Calculated properties

AlBr2I adsorbed on Al-terminated D023-ZrAl3(110)
functional: detailed balance with unit sticking on r2SCAN+rVV10//rev-vdW-DF2
remark: the same calculation in rev-vdW-DF2 missed its lab check on binding energies
log10 of the desorption rate constant in s⁻¹ at 200 °C: -9.3
log10 of the desorption rate constant in s⁻¹ at 300 °C: -4.8
log10 of the desorption rate constant in s⁻¹ at 400 °C: -1.6

As-doped GaN (P63mc, 6.25% of N sites substituted, 2.7×10²¹ cm⁻³), neutral dopants on a regular lattice, r2SCAN cell of the dopant-free crystal
functional: r2SCAN meta-GGA
remark: not checked against measurements
average linear lattice strain if the cell were allowed to relax: 1.635 %
c-axis lattice strain upon cell relaxation: 1.772 %
lattice strain perpendicular to the c axis upon cell relaxation: 1.566 %
solute lattice expansion coefficient (linear strain per solute number density): 5.95 Å^3
computed bandgap shift caused solely by the dopants' lattice strain: -0.336 eV

P on Si's site near the interface of SiO2 on Si(001) (model 3), at a depth of 1.5 Å in amorphous SiO2 from interface 2, 4-fold coordinated by O
functional: HSE06 hybrid DFT
remark: one site in one model; one charge is only metastable; includes a wider rearrangement of the stack; not converged with the cell's size; this method missed its lab check
energy of the +1/-1 charge transition level above the valence-band maximum of silicon: 1.48 eV
depth of the (+1/-1) transition level below the Si conduction band edge: -0.35 eV
thermodynamic transition level ε(+1/-1) relative to the valence band maximum of amorphous SiO2: 5.53 eV
CTL (+1/-1) depth below the a-SiO2 CBM: 1.94 eV
energy of the 0/-1 charge transition level above the valence-band maximum of silicon: 1.42 eV
depth of the (0/-1) transition level below the Si conduction band edge: -0.30 eV

H3PO4-promoted aqueous-phase hydrolysis of the Si-N linkage in the Si(OH)3-N(CH3)2 cluster representing SiCN, microsolvated by 3 extra waters, 1 mol/L etchant, associative route
functional: PBE0-D3(BJ)/SMD//B3LYP-D4
remark: this method missed its lab check; ωB97M-V's Si-N barriers are far below those from measured etch rates
Gibbs energy of activation at 25 °C taken as the largest increase from the reactants or any preceding minimum: 24.5 kJ mol⁻¹
log10 of the Eyring rate constant per bond (s⁻¹) at 25 °C and 1 M etchant: 8.5

reaction AlH(CH3)2* → AlH(CH3)* + CH3* on Al-terminated Al3Ti(110) precovered with 3.6 N(CH3)2 per nm², in-plane cell area 1.4 nm²
functional: r2SCAN+rVV10//rev-vdW-DF2
remark: this method puts whole depositions too far uphill; the layer rearranges into a higher form than its reference, and a lower one may exist; an adsorbed state may be short-lived; it may split as it lands
reaction energy with each species adsorbed separately: -0.53 eV

the reaction Rh(CH2CHCH2)(CO)2* → Rh(CH2CHCH)(CO)2* + H* on Al/Rh-terminated RhAl(110) precovered with 2.0 CH3CH(CH2)CH3 per nm², 1.01 nm² cell
functional: harmonic transition-state theory on r2SCAN+rVV10//rev-vdW-DF2
remark: the same calculation in rev-vdW-DF2 missed its lab check on clean surfaces' barriers; the barrier may be too high, as the path starts above the reactants' lowest state; may be too fast, as any rise to the separated fragments isn't counted
log10 of the unblocked reaction probability per gas-surface encounter at 300 °C (no blocking by the layer): 0.0

perovskite BaZrO3 with 1 Si for Zr in 8 formula units, stress-free, space group Cm, pseudocubic axes a ≤ b ≤ c, single domain at 0 K and fixed strain
functional: r2SCAN+rVV10 with PBEsol's Born charges and ε∞
remark: not checked against measurements; functionals disagree on how polar it is; seems to include a switch that may be irreversible; the cell is polar, so this may be a frozen ferroelectric's response; its symmetry isn't settled
b-axis relative permittivity between −1 and +1 MV/cm: 95.4
polarization change ΔP along b under a field of 1 MV/cm applied in the stiffer sense: 3.80 μC/cm²
energy stored per unit volume in a 1 MV/cm field along the stiffer of the ±b directions: 1.86 J/cm³
P(1 MV/cm) − P(0) along the softer sense of b: 12.93 μC/cm²
ESD at 1 MV/cm along b (softer bias polarity): 1.85 J/cm³

gaseous 4-CF3C6H4NH2, name: 4-(trifluoromethyl)aniline
functional: binary-encounter-Bethe (BEB) theory on G0W0 levels//ωB97X-D3(BJ)
remark: not checked against measurements
total electron impact ionisation cross-section at 10 eV: 0.327 Å²
total electron impact ionisation cross-section at 12 eV: 1.00 Å²
total electron impact ionisation cross-section at 15 eV: 2.44 Å²
total electron impact ionisation cross-section at 20 eV: 6.04 Å²
total electron impact ionisation cross-section at 30 eV: 12.3 Å²
total electron impact ionisation cross-section at 50 eV: 18.3 Å²